Calculated properties

At the r2SCAN level, substitutional aluminum on the silicon site ($\mathrm{Al_{Si}}$) (next to 3 Ge, 2 Si and 5 W) in W$_3$GeSi$_5$ (space group Fmm2) (1 out of 15) (remark: doubtful: it includes the strain energy of another functional's geometry) shows a substitution energy E$_{sub}$ of -0.07 eV.
According to revPBE+D3, ZnHg$_2$Te$_3$ (space group Cm) has a theoretical energy of the lowest unoccupied state relative to the highest occupied state of 0.075 eV.
According to r2SCAN, a (100)-oriented ZnNiCaP$_2$ surface (space group I$\bar{4}$m2) (5.8 Å slab) has a DOS near E$_F$ (about ±0.2 eV) of 0.452 states/eV per atom.
At the MS2 level, a (110)-oriented 3C-GaP surface (7.7 Å slab) shows a theoretical min. direct gap of 2.113 eV. Experimentally, bulk GaP (F-43m) has a smallest direct gap of 2.77 eV (E0 transition).
According to PBEsol, a (001)-oriented Pd$_2$Pt$_3$ surface (space group C2/m) (13.1 Å slab) has a surface energy γ of 2.03 J/m2.
At the revPBE level, ordered LuHg$_{0.5}$Cd$_{0.5}$ (space group I4/mmm) shows a DOS near E$_F$ (about ±0.4 eV) of 0.710 states/eV per atom.
At the PET-OMat-S (machine-learned potential) level, ZrHfCo$_4$Si$_4$ (space group C2/m) (remark: without LO-TO splitting) shows an ω$_{max}$(Γ) of 498 cm-1.
At the r2SCAN level, a (100)-oriented BiCdS$_2$Br surface (space group C2/m) (6.6 Å slab) shows a mean nearest-neighbour distance of 2.578 Å, a slab thickness between the outermost nuclei of 5.188 Å and a shortest interatomic distance of 2.445 Å.
At the LDA level, an atomically thin sheet of SnPbS$_2$ (space group P2$_1$/m) (thickness of 2 layers) shows a valence band maximum below the vacuum level of 4.31 eV.
At the PET-OMat-S (machine-learned potential) level, Mn$_3$CdTe$_4$ (space group P$\bar{3}$m1) (remark: not the ground state) shows a Voigt–Reuss–Hill shear modulus of 11.91 GPa, an E$_{VRH}$ of 32.30 GPa, an elastic stiffness coefficient c$_{11}$ of 57.67 GPa, an elastic stiffness coefficient c$_{12}$ of 23.37 GPa, an elastic stiffness coefficient c$_{13}$ of 30.77 GPa and an elastic stiffness coefficient c$_{33}$ of 50.21 GPa.
At the rev-vdW-DF2 level, a (010)-oriented PtHfSi surface (space group Pnma) (7.8 Å slab) (remark: doubtful: it includes the strain energy of another functional's geometry) shows a surface energy γ of 2.56 J/m2.
At the WC level, ilmenite TiNiO$_3$ (space group R$\bar{3}$) (remark: not the ground state) shows a theoretical maximum gap around the Fermi energy of 0.858 eV and a theoretical energy of the lowest unoccupied state relative to the highest occupied state of 0.858 eV.
At the PET-OMat-S (machine-learned potential) level, a (11$\bar{2}$0)-oriented GaInNAs surface (space group P3m1) (7.5 Å slab) shows a surface energy γ of 0.43 J/m2.
According to HSE06, an atomically thin sheet of BiSbSeTe$_2$ (remark: doubtful) has a CBM depth below vacuum of 4.42 eV.
At the r2SCAN level, a neutral titanium vacancy ($\mathrm{V_{Ti}}$) in MoTi (space group Cmmm) (32-site supercell) shows a DOS near E$_F$ (about ±0.4 eV) of 0.973 states/eV per atom.
According to r2SCAN, Co$_2$IrTa (space group P4/mmm) has a DOS near E$_F$ (about ±0.4 eV) of 0.707 states/eV per atom.